Calculated properties

Task: estimate the GGA-PBEsol result for a (010)-oriented surface of AgPdS<sub>4</sub> (P2/c, #13) (7.7 Å thin film).
Answer: surface energy 0.25 J/m2

Task: estimate the GGA-PBEsol result for a (001)-oriented surface of lacunar spinel GaV<sub>4</sub>S<sub>8</sub> (F-43m, #216) (9.5 Å thin film).
Answer: surface energy 0.43 J/m2

Q: What does GGA-PBEsol give for a (100)-oriented surface of ordered Ge<sub>0.5</sub>Si<sub>0.5</sub>C (Ama2, #40) (13.2 Å thin film) (remark: doubtful: the cells may differ in a second way, such as a distortion that only some of them made, so their differences needn't come from the stated change)?
A: The surface energy is 0.05 J/m2.

Q: What does HSE give for the (110) surface of Hf2Ta2NbC5 (I4/mmm) (9.0 Å film) (remark: doubtful: it includes the strain energy of another functional's geometry)?
A: The surface energy is 1.60 J/m2.